Computed values

- ordered Ga0.8Al0.2P (space group Imm2), (100)-oriented surface, 7.8 Å film: DFT (PBEsol) (remark: doubtful: it includes the strain energy of another functional's geometry) surface energy 0.90 J/m2
- Au2Ag (space group P-3m1), (11-20)-oriented surface, 4.3 Å film: DFT (PBE) (remark: doubtful: it includes the strain energy of another functional's geometry) surface energy 0.91 J/m2
- PbCdSnTe3 (space group P3m1), (11-20)-oriented surface, 6.6 Å film: AM05 (remark: doubtful: it includes the strain energy of another functional's geometry) surface energy 0.40 J/m2
- rock-salt magnesium monosulfide, (001)-oriented surface, 7.8 Å film: WC (remark: doubtful: it includes the strain energy of another functional's geometry) surface energy 0.50 J/m2
- ilmenite-type LiNbO3 (space group R-3), (0001) surface, 9.5 Å film: DFT (PBEsol) surface energy 0.28 J/m2
- C40 vanadium disilicide (space group P6422), (0001)-oriented surface, 6.4 Å film: DFT (PBEsol) (remark: doubtful: it includes the strain energy of another functional's geometry) surface energy 2.48 J/m2
- In3P2As (space group P3m1), (11-20) surface, 4.2 Å film: SevenNet-l3i5 (machine-learned potential) surface energy 0.44 J/m2
- elemental sulfur (S) (space group Cmmm), (001)-oriented surface, 15.5 Å film: DFT (PBE) surface energy 0.01 J/m2
- LiAuSn (space group P63/mmc), (10-10)-oriented surface, 16.4 Å film: DFT (PBE) surface energy 0.90 J/m2
- ordered Hf0.5Ti0.5O2 (space group P21212), (010)-oriented surface, 7.6 Å film: MACE-MPA-0 (machine-learned potential) surface energy 1.11 J/m2
- hcp elemental ruthenium, (10-10)-oriented surface, 4.7 Å film: r2SCAN meta-GGA (remark: doubtful: it includes the strain energy of another functional's geometry) surface energy 2.99 J/m2
- AlB3N2P2 (space group Cm), (010)-oriented surface, 4.6 Å film: PBE+D3 (remark: doubtful: it includes the strain energy of another functional's geometry) surface energy 1.16 J/m2
- MnP-type zirconium monotelluride, (100)-oriented surface, 3.7 Å film: PET-MAD-S 1.6 (machine-learned potential) surface energy 1.28 J/m2
- NbWMo (space group P3m1), (11-20)-oriented surface, 11.2 Å film: r2SCAN meta-GGA (remark: doubtful: it includes the strain energy of another functional's geometry) surface energy 2.94 J/m2
- InGaNSb (space group R3m), (11-20)-oriented surface, 3.9 Å film: PET-OMat-S (machine-learned potential) surface energy 0.22 J/m2
- In (space group I4/mmm), (001) surface, 6.7 Å film: vdW-DF-cx (remark: doubtful: it includes the strain energy of another functional's geometry) surface energy 0.56 J/m2 [experiment: In (I4/mmm): mean surface energy = 0.674 J/m² (high temperature, near melting point)]
- CuAl2-type chromium diantimonide, (101)-oriented surface, 10.6 Å film: MACE-MPA-0 (machine-learned potential) surface energy 0.47 J/m2
- hcp aluminium, (11-20)-oriented surface, 21.5 Å film: DFT (PBE) surface energy 0.98 J/m2 [experiment: Al (Fm-3m): mean surface energy = 1.14 J/m² (at 23-32% of melting temperature, possibly oxidized surface, void annealing)]
- ordered Ta0.5Nb0.5P (space group Imm2), (010)-oriented surface, 10.0 Å film: DFT (PBE) (remark: doubtful: it includes the strain energy of another functional's geometry) surface energy 2.71 J/m2
- thallium bismuth disulfide (TlBiS2) (space group R-3m), (11-20)-oriented surface, 4.1 Å film: PET-OMAD-S (machine-learned potential) surface energy 0.27 J/m2
- C49 titanium disilicide, (001)-oriented surface, 5.4 Å film: DFT (PBEsol) surface energy 2.02 J/m2
- SnCdSeTe (space group R3m), (11-20)-oriented surface, 8.7 Å film: r²SCAN+SOC (remark: doubtful: it includes the strain energy of another functional's geometry) surface energy 0.21 J/m2
- HfWO4 (space group Cmmm), (010)-oriented surface, 10.4 Å film: r2SCAN meta-GGA surface energy 1.06 J/m2
- RuIrGe2 (space group Pmn21), (010)-oriented surface, 11.8 Å film: DFT (PBE) (remark: doubtful: it includes the strain energy of another functional's geometry) surface energy 2.07 J/m2
- rubidium germanium trichloride (RbGeCl3) (space group P21/m), (100)-oriented surface, 10.9 Å film: DFT (PBEsol) surface energy 0.11 J/m2
- ordered In0.8Ga0.2Sb (space group R3m), (11-20)-oriented surface, 9.3 Å film: PBE+D3(BJ) (remark: doubtful: it includes the strain energy of another functional's geometry) surface energy 0.50 J/m2
- 2H-aluminium nitride, (10-10)-oriented surface, 5.4 Å film: PET-OMat-S (machine-learned potential) surface energy 1.98 J/m2
- V2CN (space group P4/mmm), (110)-oriented surface, 4.1 Å film: r2SCAN meta-GGA (remark: doubtful: it includes the strain energy of another functional's geometry) surface energy 1.40 J/m2
- calcium subnitride (Ca2N) (space group R-3m), (11-20)-oriented surface, 3.6 Å film: PET-OMAD-S (machine-learned potential) surface energy 0.55 J/m2
- ordered TiSi0.5Sn0.5 (space group Pmn21), (100)-oriented surface, 7.6 Å film: PET-MAD-S 1.6 (machine-learned potential) surface energy 1.54 J/m2
- B2 FeCo (space group Pm-3m), (110) surface, 5.9 Å film: EAM (force field) surface energy 1.76 J/m2
- In2Ga2PAs3 (space group R3m), (11-20)-oriented surface, 6.1 Å film: PET-MAD-S 1.6 (machine-learned potential) surface energy 0.63 J/m2